## Ge1 Si1 (space group Pmmn), neutral Si antisite on the Ge site (Si$_\text{Ge}$), supercell size: 32 atoms, chemical potential limit: Ge-rich
PET-MAD-S 1.6 (machine-learned potential) results
defect formation energy: -0.04 eV

## Ca$_{2}$Pt$_{3}$CuAl$_{4}$ intermetallic (space group P$\bar{4}$m2), neutral Ca antisite on the Pt site (Ca$_\text{Pt}$) (5-fold site), 30-atom supercell, referenced to the pure elements
PBEsol results
remark: doubtful: it relaxed to a cell whose proportions differ from the given one's by over 8%
defect formation energy: 4.02 eV

## tantalum niobium nitride (TaNb$_{7}$N$_{5}$) (space group Amm2), neutral missing N atom (v$_\text{N}$) (next to 6 Nb), 26-atom supercell, referenced to the pure elements
r²SCAN+SOC results
remark: doubtful: it includes the strain energy of another functional's geometry
defect formation energy: 2.67 eV

## Ti$_{3}$NbRu$_{4}$ intermetallic (space group P4/mmm), neutral B interstitial defect (B$_\text{i}$), 32-atom supercell, referenced to the pure elements
PBEsol results
remark: doubtful
defect formation energy: 0.70 eV

## UPd2Al3 (space group P6/mmm), neutral Pd-on-U antisite, 36-atom cell, from the pure elements
SevenNet-0 (machine-learned potential) results
remark: not the ground state
defect formation energy: -0.07 eV

## barium lanthanum titanium oxide (BaLaTi$_{2}$O$_{5}$) (space group P4/mmm), neutral La self-interstitial (La$_\text{i}$), 36-atom supercell, referenced to the pure elements
PBEsol results
defect formation energy: 7.77 eV

## hafnium titanium sulfide (Hf$_{4}$TiS$_{10}$) (space group P$\bar{3}$m1), neutral missing S atom (v$_\text{S}$) (site 2 of 5), 45-atom supercell, referenced to the pure elements
r²SCAN+D3(BJ) results
defect formation energy: 1.85 eV

## NbO-type WN, neutral H interstitial defect (H$_\text{i}$), supercell size: 48 atoms, chemical potential limit: N-rich
OFR2 results
remark: doubtful: it includes the strain energy of another functional's geometry
defect formation energy: 0.59 eV

## Ge2 Lu2 O7 (space group C2/m), neutral missing Ge atom (v$_\text{Ge}$), 33-atom supercell, referenced to the pure elements
PBEsol results
defect formation energy: 12.34 eV

## Ru3CuAl6 (space group Amm2), neutral Al-on-Ru antisite (next to 9 Al, 4 Cu and 1 Ru), 30-atom cell, from the pure elements
AM05 results
remark: doubtful: it includes the strain energy of another functional's geometry
defect formation energy: 1.44 eV

## In4PAs3 (space group R-3m), neutral In vacancy (next to 6 As), 32-atom cell, from the pure elements
HSE06 results
remark: doubtful: it includes the strain energy of another functional's geometry
defect formation energy: 2.10 eV

## Ge3 Si1 (space group R3m), neutral missing Ge atom (v$_\text{Ge}$) (site 4 of 6), supercell size: 72 atoms, chemical potential limit: Ge-rich
r²SCAN+SOC results
remark: doubtful: it includes the strain energy of another functional's geometry
defect formation energy: 2.57 eV